r2SCAN predicts that Ca4GeAs [No. 123] has an ωp of 2.62 eV, an rms electron group velocity at EF of 4.21 ×10⁵ m/s, a ρλ of 30.9 ×10⁻¹⁶ Ω m², a lowest Drude plasma frequency of 2.53 eV, a max. plasma freq. of 2.79 eV and a product of resistivity and electron mean free path along the most favourable axis of 26.8 ×10⁻¹⁶ Ω m².